First-principles data

1. LaRu(010) surface in Cmcm: r²SCAN (remark: on (010), C next to La, H to Ru) CH$_4$ dissociated-state energy with the fragments next to each other (r2SCAN meta-GGA) -0.52 eV
2. Mg2IrCu3 in R-3m, (0001) surface: r²SCAN (remark: on the Mg side of (0001), C next to Ir and Mg, H to Ir) CH$_4$ dissociated-state energy with the fragments next to each other (r2SCAN meta-GGA) -0.30 eV
3. InAsP6 in R3m, (0001) surface: r²SCAN (remark: on the InP3 side of (0001), nearest to In and P) CH$_4$ dissociated-state energy with the fragments next to each other (r2SCAN meta-GGA) 0.36 eV
4. ThAl4C4 in I4/m, (130) surface: r²SCAN (remark: on (130), C next to Th, H to C) CH$_4$ dissociated-state energy with the fragments next to each other (r2SCAN meta-GGA) -0.23 eV
5. Sc$_9$Hf$_4$Al$_7$C$_{16}$(0001) surface in R3m: r²SCAN (remark: on the ScAl3 side of (0001), C next to Sc, H to C) CH$_4$ dissociated-state energy with the fragments next to each other (r2SCAN meta-GGA) 0.47 eV
6. Zr$_7$N$_8$($\bar{2}$12) surface in P$\bar{1}$: r²SCAN (remark: on (−212), C next to Zr, H to N) CH$_4$ dissociated-state energy with the fragments next to each other (r2SCAN meta-GGA) 0.23 eV
7. TaMoBC(010) surface in Cmcm: r²SCAN (remark: on (010), C next to Ta, H to C) CH$_4$ dissociated-state energy with the fragments next to each other (r2SCAN meta-GGA) 0.57 eV
8. HfSn$_2$O$_6$(110) surface in P4$_2$/mnm: r²SCAN (remark: on (110), C next to Hf, H to O) CH$_4$ dissociated-state energy with the fragments next to each other (r2SCAN meta-GGA) 0.00 eV